Simulation summary

At the r²SCAN+rVV10 level, a Fe-for-Mo substitution (site 1 of 3) in VMo₃S₃Se₅ (space group P3m1, trigonal) (substituted fraction x = 1/9) shows a ΔE_sub of 3.09 eV.
According to r²SCAN+rVV10, a Pb-for-Cd substitution in ordered Cd₀.₅Hg₀.₅Te (space group I4̄2d, tetragonal) (substituted fraction x = 1/8) (remark: doubtful) has a ΔE_sub of 0.87 eV.
According to r2SCAN meta-GGA, an Al-for-Fe substitution in L12 FeNi₃ (space group Pm3̄m, cubic) (substituted fraction x = 1/8) has a ΔE_sub of -1.12 eV.
At the HSE06 hybrid DFT level, a Li-for-Ag substitution in Al₂Cu₈AgPt (space group P1, triclinic) (substituted fraction x = 1/4) shows a ΔE_sub of -0.56 eV.